Formula; Case; Method; Remark; Result
amorphous Hf0.78Si0.22O0.8N0.8; -; r²SCAN+rVV10; a learned potential made the glass; "mean Born charge (Hf) 4.76 e; mean Born charge (N) -3.06 e; mean Born charge (O) -2.54 e; mean Born charge (Si) 3.45 e"
amorphous Zn61Sn32Al7 oxide; -; r²SCAN+rVV10; a learned potential made the glass; "mean Born charge (Al) 2.80 e; mean Born charge (O) -2.04 e; mean Born charge (Sn) 3.93 e; mean Born charge (Zn) 2.16 e"
amorphous La60Zr40 oxide; -; r²SCAN+rVV10; a learned potential made the glass; "electronic dielectric constant 4.41; static dielectric constant 25.5"
amorphous C33H27Si27N13 at 2.168 g/cm³; -; r²SCAN+rVV10; a learned potential made the glass; "harmonic heat capacity (500 K) 1.22 J/(g K); harmonic heat capacity (600 K) 1.33 J/(g K)"
amorphous Nb33Al29Ti20Ge18 oxide; -; r²SCAN+rVV10; "a learned potential made the glass; this method failed its lab check; its conductivities tend to be low"; "Allen-Feldman thermal conductivity at 300 K 0.912 W/(m K); thermal diffusivity at 300 K 0.394 mm²/s"
amorphous 77.3SiO2-15.3Y2O3-7.4Al2O3 (mol%); -; r²SCAN+rVV10; "a learned potential made the glass; this method failed its lab check; its conductivities tend to be low"; Allen-Feldman thermal conductivity (600 K) 0.924 W/(m K)
amorphous Hf18.18Si18.18O45.45N18.18; Pb at the Hf position (Pb_Hf); HSE06; "this method missed its lab check in oxides; a learned potential made the glass"; "standard deviation over sites of the vertical level above valence band (charge 0 to -1) 0.29 eV; standard deviation over sites of the vertical level above valence band (charge -1 to 0) 0.37 eV; standard deviation over sites of the vertical level above valence band (charge -1 to -2) 0.24 eV"
amorphous Sb27Ga17Te50Se6; -; r²SCAN+rVV10; "a learned potential made the glass; this method failed its lab check; its conductivities tend to be low"; "Allen-Feldman thermal conductivity at 300 K 0.149 W/(m K); thermal diffusivity at 300 K 0.124 mm²/s"
amorphous Sb32Si32Te36; -; r²SCAN with HSE06's shift; a learned potential made the glass; refractive index at 1550 nm 4.363
amorphous 43.9Nb2O5-37.4SiO2-18.7ZrO2 (mol%); -; r²SCAN+rVV10; "a learned potential made the glass; the cells have voids"; density 3.85 g/cm³
amorphous As39S61; -; r²SCAN+rVV10; "a learned potential made the glass; this method failed its lab check; its conductivities tend to be low"; "Allen-Feldman thermal conductivity (100 K) 0.149 W/(m K); Allen-Feldman thermal conductivity (150 K) 0.167 W/(m K); Allen-Feldman thermal conductivity (200 K) 0.176 W/(m K); Allen-Feldman thermal conductivity (250 K) 0.182 W/(m K); Allen-Feldman thermal conductivity (400 K) 0.188 W/(m K); Allen-Feldman thermal conductivity (500 K) 0.190 W/(m K)"
a-Si0.67La0.33OxNy (N/(N+O) = 0.55); -; r²SCAN+rVV10; "a learned potential made the glass; this method failed its lab check; its conductivities tend to be low"; "Allen-Feldman thermal conductivity (100 K) 0.342 W/(m K); Allen-Feldman thermal conductivity (150 K) 0.487 W/(m K); Allen-Feldman thermal conductivity (200 K) 0.596 W/(m K); Allen-Feldman thermal conductivity (250 K) 0.676 W/(m K); Allen-Feldman thermal conductivity (400 K) 0.818 W/(m K); Allen-Feldman thermal conductivity (500 K) 0.868 W/(m K)"